Task: estimate the r2SCAN+rVV10 result for EtOH adsorbed on fluorinated α-Al2O3(0001), with 5.1 terminal F and 5.1 bridging F per nm² (coverage 0.73 per nm², intact) (remark: a bond of the surface opens).
Answer: net atoms-in-molecules (Bader) charge on the adsorbate 0.02 e and vacuum-level change caused by the adsorbate -1.32 eV

Task: estimate the RPBE//rev-vdW-DF2 result for PF3-precovered Rh(111) (3.0 PF3 per nm²) with adsorbed COOH (surface cell area 1.01 nm²) (remark: the same calculation in rev-vdW-DF2 missed its lab check on clean surfaces).
Answer: formation energy referenced to gas-phase H2O, CH4 and H2 2.04 eV and change in adsorption energy relative to the clean surface (positive = weaker binding) 0.03 eV

Q: What does ωB97X-D3(BJ) give for the ligand-exchange pathway from AlH(CH3)2 + SiF4 to AlH(CH3)F + SiF3CH3 in the gas phase?
A: The ΔS_rxn at 298 K and 1 bar is 7.1 J/(mol K) and the ΔZPE of reaction is 3.2 kJ/mol.

Q: What does rev-vdW-DF2 give for Pt in place of one N atom 2.1 Å below the TiN(100) surface?
A: The perpendicular height of platinum measured from the outermost atoms of the clean surface is -1.46 angstrom, the off-center displacement of Pt is 0.68 angstrom, the Pt–Ti NN distance is 2.27 angstrom, the QTAIM charge of Pt is -1.25 e and the maximum host-atom displacement is 0.99 angstrom.

Q: What does r2SCAN give for a Ga atom (bonded to 4 O; 3.15 Å from the defect) at interstitial H (charge -1; as H on metal; nearest metals Zn at 1.6 Å, Ga at 1.9 Å, Ga at 3.0 Å, Ga at 3.1 Å and Ga at 3.2 Å) in amorphous multicomponent oxide with In, Ga and Zn cations in a mole ratio of 1:2:1 (remark: not checked against measurements; a learned potential made the glass; usually not the lowest form at this charge; without the cell's charged background, about 0.2 eV higher per unit of positive charge; with the core hole its sign may differ)?
A: The Ga 1s binding energy shift in the initial-state approximation, relative to the Ga mean in the pristine film is 0.27 eV and the ΔEB(Ga 1s, initial state) with respect to the same site in the defect-free cell is 0.05 eV.

Q: What does HSE06 give for an Al vacancy near the interface of pseudomorphic Al0.5Ga0.5N on GaN(0001) (1.6 Å into the Al0.5Ga0.5N from interface 1, the Ga face, (0001), of GaN against Al0.5Ga0.5N, at a site bonded to 4 N) (remark: one site in one model; shallow levels aren't counted; the defect moves or rebonds away from this site)?
A: The thermodynamically stable charge state for EF at the GaN valence band maximum is 3 e and the q (EF at GaN CBM) is -3 e.

Q: What does r2SCAN give for WC in P-6m2 (structure type WC, tensile axis ∥ [2-1-13], other σij = 0) (remark: past the first instability in r2SCAN)?
A: The transverse strain along [01-10] at 15% tensile strain is -2.7 %, the transverse strain along [01-10] at 17.5% tensile strain is -3.0 % and the transverse strain along [01-10] at 20% tensile strain is -3.2 %.

Task: estimate the HSE06 ΔSCF on r2SCAN+rVV10 geometries result for a C atom (bonded to 2 H and 2 C; one of 2 alike) of intact adsorbed BuNH2 on non-crystalline SiO2 carrying 4.1 fluorine atoms per nm² of surface (adsorption density 0.69 nm⁻²) (remark: its lab check passed, but had no case like this; one small patch, and a learned potential made the glass; the surface is metastable, as it has a lower form).
Answer: binding energy Eb of the carbon 1s level with respect to the vacuum level of the surface without adsorbates (calibrated to one measured line) 291.13 eV

Task: estimate the PBEsol on HSE06 geometries result for Mg on C's site next to interstitial H in C in Fd-3m (charge +1, spin 1, about C3v symmetry, nucleus: C with 4 C at 1.50 to 1.55 Å, 2.34 Å from the atom with the most spin, mean of 3 alike).
Answer: isotropic ¹³C hyperfine coupling constant 6.33 MHz, anisotropic ¹³C HFC A_aniso (A∥ = A_iso + 2A_aniso) 1.72 MHz and integrated spin magnetization in the atom's Voronoi volume 0.024 electrons

Task: estimate the DD-PBE0 on HSE06 geometries result for Lu on Hf's site next to Sn on Hf's site in monoclinic HfO2 in P21/c (charge 0, spin 1/2, about C1 symmetry, nucleus: O with 1 Sn at 2.01 Å, 1 Hf at 2.10 Å, 1 O at 2.24 Å and 1 Lu at 2.39 Å, 2.24 Å from the atom with the most spin).
Answer: ¹⁷O A_iso -38.8 MHz, ¹⁷O dipolar hyperfine coupling T (A∥ = a_iso + 2T) -61.1 MHz, ¹⁷O quadrupolar coupling constant CQ 6.83 MHz and integrated spin magnetization in the atom's Voronoi volume 0.378 electrons

Task: estimate the PBE0-D3(BJ)//ωB97X-D3(BJ) result for the ligand-exchange pathway from ScBr3 + In(CH3)3 to Sc(CH3)Br2 + In(CH3)2Br in the gas phase (remark: not checked against measurements).
Answer: ΔHr(T = 298 K) 36.3 kJ/mol

Task: estimate the r2SCAN result for wurtzite-phase CdS (P6_3mc) with an Al concentration of 5.5×10²⁰ cm⁻³ (2.78% of the Cd sites) (uncharged dopants in a regular array, lattice held at its r2SCAN+rVV10 size and shape before doping, 3m symmetry at the dopant) (remark: not checked against measurements).
Answer: mean Al nearest-neighbour bond length 2.290 angstrom, smallest interatomic separation between Al and its nearest neighbors (NN) 2.287 angstrom, longest bond length around Al 2.291 angstrom, off-centre displacement of aluminum 0.01 angstrom and mean nearest-neighbour distance at the substitution site in the pristine host 2.534 angstrom